With r²SCAN, we obtain for the (111) surface of WRh3 in Pm-3m (11.0 Å film) a computed Eg of 0.00 eV.